* c-boron phosphide, temperature: 300: Boltzmann equation in r²SCAN average κL (r2SCAN, 300 K) 469.4 W/(m·K), minimum principal component of κph(300 K) from the BTE at the r²SCAN level 469.38 W/(m·K), anisotropy factor κ_lat(max)/κ_lat(min) at T = 300 K from the BTE with the r2SCAN meta-GGA 1.00, mean ratio of phonon line width to phonon frequency at 300 K (DFT-BTE, r2SCAN) 0.15 %, coherence fraction κC/(κP + κC) at 300 K from r2SCAN BTE calculations 0.11 % [experiment: thermal conductivity = 4.6 W/(cm K), or 460 W/(m K) (zincblende)]
* NaZnP in No. 129: r2SCAN calculated band gap 1.21 eV
* Pt₂ThSe₄ in No. 88: r²SCAN+D4 calculated density 9.70 g/cm³, E_compound − E_competing phases 60 meV atom⁻¹
* FeAlN2 in Pna21: r2SCAN modulus of rigidity (G) 89 GPa, tensile modulus 231 GPa
* Cs₂Ba₃O in No. 59: r²SCAN, for the best-conducting or the mean polarisation Epl of the lowest plasmon mode (best-conducting or average polarization) 3.19 eV
* NaGa(CN₂)₂ in No. 62: r²SCAN+rVV10 net spin moment 0.00 Bohr magnetons per atom
* gallium phosphide (GaP) in No. 136: r2SCAN modulus of rigidity (G) 41 GPa, tensile modulus 104 GPa [experiment: GaP (F-43m): shear modulus = 56 GPa (polycrystal, 298 K); GaP (zincblende, F-43m): Young's modulus = 142.9 GPa (isotropic polycrystal average)]
* Re2CoGaGe4 in P-4n2: HSE06 calculated band gap 0.06 eV
* strontium bromate (Sr(BrO₃)₂) in No. 4: r2SCAN static dielectric constant κ 6.2
* BaGa4 in I4/mmm, (112) surface: r²SCAN+rVV10 work function Φ 3.57 eV
* ErIrH₆ in No. 166: r2SCAN (remark: 4f levels left out) calculated band gap 2.27 eV
* vasilite (Pd₁₆S₇), (1 0 0) surface: r2SCAN γ_surf 1.14 J/m²
* HfTi₂Nb₄Mo in No. 12, (0 1 0) surface: r2SCAN work function Φ 4.46 eV
* NiCu₂Al₆ in No. 139: r2SCAN r2SCAN electron-phonon resistivity at 300 K in the lowest-resistivity direction 4.70 μΩ·cm, resistivity anisotropy ρ_max/ρ_min (r2SCAN) 1.12, electrical resistivity due to phonon scattering at 77 K, calculated with Ziman's formula and the r2SCAN functional 0.46 μΩ·cm, r2SCAN phonon-limited TCR at 300 K 0.401 % per K, Drude relaxation time at 300 K (r2SCAN) 16.0 fs, ħω_p (r²SCAN) 7.92 eV
* Pt₂SnO₆ in No. 6, temperature: 300: Boltzmann equation in PET-MAD, on a structure that the potential relaxed and DFT didn't fractional contribution of the wave-like channel to κph at T = 300 K from the BTE using a machine-learning potential (MLP) 0.38 %, Γ_4ph/Γ_total of heat-carrying modes (300 K, BTE, ML potential) 4.0 %, phonon mean free path at which the normalized cumulative κL reaches 0.5 (BTE with an MLFF, T = 300 K) 114.8 nm, 300 K lattice thermal conductivity (LTC) along a from the Peierls–Boltzmann equation using a machine-learned potential 34.42 W/(m·K), MLIP-based phonon thermal conductivity in the b direction at 300 K from Boltzmann transport theory 93.46 W/(m·K), c-axis lattice thermal conductivity at 300 K from the Boltzmann transport equation with a machine-learned potential 11.18 W/(m·K)
* KBi₂ in No. 227: PBEsol phonon-limited electrical resistivity at 300 K in the lowest-resistivity direction 26.85 μΩ·cm, electrical resistivity anisotropy ratio (max/min) 1.00, phonon-limited electrical resistivity at 77 K from the Ziman formula 6.38 μΩ·cm, temperature coefficient of resistivity (TCR) due to electron-phonon scattering at 300 K 0.337 % per K, Drude relaxation time at 300 K 4.4 fs, plasma frequency (PBEsol) 6.40 eV
* Nb₄ZnGa₉ in No. 65: PBEsol calculated band gap 0.00 eV
* Na5(CN2)2(N3) in I4/mmm: r2SCAN formation energy from the elements -0.47 eV atom⁻¹
* CaWN₂ in No. 194, temperature: 300: r2SCAN largest eigenvalue of κ_lat (r2SCAN, phonon BTE, T = 300 K) 86.29 W/(m·K), r2SCAN-BTE orientationally averaged lattice thermal conductivity at 300 K in the isotopically pure limit 76.99 W/(m·K), fractional four-phonon contribution to the inverse lifetime of heat-carrying phonons at 300 K from Boltzmann transport theory at the r2SCAN level 2.9 %, thermal-conductivity-weighted median phonon mean free path at 300 K from r2SCAN BTE calculations 114.0 nm, κL along a at 300 K (BTE, r2SCAN) 86.29 W/(m·K), lattice thermal cond. κ_latt ∥ b (T = 300 K, r2SCAN, Boltzmann eq.) 86.29 W/(m·K)
* Cu₂HfTe₃ in No. 12: r²SCAN+rVV10 net spin moment 0.00 Bohr magnetons per atom
* Mn₁₇Fe₁₃O₄₀ in No. 2: r²SCAN+U atomic volume 11.1 Å³/atom
* MgIr₂Sn₂ in No. 59: r2SCAN formation energy from the elements -0.37 eV atom⁻¹
* Cd₂Si₃Se₇S in No. 1: r2SCAN incompressibility 31 GPa
* ordered Hf₀.₅Zr₀.₅O₂ in No. 2: r2SCAN calculated density 7.92 g/cm³, E_compound − E_competing phases 0 meV atom⁻¹, E_coh per atom 7.67 eV atom⁻¹
* Sr₂PaP₃ in No. 15: r²SCAN+rVV10 static dielectric constant κ 29.5
* ordered BeTe₀.₈S₀.₂ in No. 82, temperature: 300: r²SCAN+rVV10 κL,c(300 K) from DFT (r2SCAN) + phonon BTE 30.61 W/(m·K), relative increase in κph at T = 300 K with all elements monoisotopic (r²SCAN including dispersion forces) 19.7 %
* calcium metaborate(I): r2SCAN calculated density 2.72 g/cm³, E_compound − E_competing phases 17 meV atom⁻¹, E_coh per atom 6.58 eV atom⁻¹ [experiment: density = 2.7 g/cm³ (orthorhombic)]
* germanium dioxide (GeO₂) in No. 205, temperature: 300, bands: hse06, carriers: electrons, doping: 19: AMSET (r²SCAN's bands fitted to HSE06's, with spin-orbit coupling) μe (AMSET, 300 K) 535 cm² V⁻¹ s⁻¹, electron mobility μe at 300 K along the second-highest-mobility axis (AMSET) 535 cm² V⁻¹ s⁻¹, fraction of electron scattering due to polar phonons in the pure crystal at 300 K 92 %, inverse electron lifetime due to polar phonons in the impurity-free crystal at 300 K 13.4 per ps, electron mobility at n = 10¹⁹ cm⁻³ and 300 K (AMSET) 302 cm² V⁻¹ s⁻¹, electrical conductivity at an electron concentration of 10¹⁹ cm⁻³ and 300 K (AMSET) 483 S/cm
* BeB₂O₄ in No. 7, temperature: 300, grain: 20: Boltzmann equation in the hybrid HSE06 HSE06-BTE ⟨κl⟩ at 300 K 137.25 W/(m·K), lattice contribution to the thermal conductivity at 300 K, minimized over direction (Boltzmann equation, HSE06 hybrid functional) 117.23 W/(m·K), κL anisotropy (max/min) at 300 K from the HSE06 phonon BTE 1.36, HSE06-BTE average phonon linewidth normalized by frequency at 300 K 0.21 %, relative coherence contribution to the lattice thermal conductivity at 300 K (BTE, HSE06) 0.15 %, average lattice thermal conductivity at 300 K for a grain size of 20 nm (HSE06) 19.1 W/(m·K)
* La₂CuSbSe₄S in No. 62: r²SCAN+rVV10 atomic volume 24.2 Å³/atom
* TaCrGe in No. 189: PBEsol formation energy from the elements -0.29 eV atom⁻¹
* OsAlP in Aea2: r²SCAN+rVV10 calculated density 9.62 g/cm³, E_compound − E_competing phases 166 meV atom⁻¹, E_coh per atom 5.71 eV atom⁻¹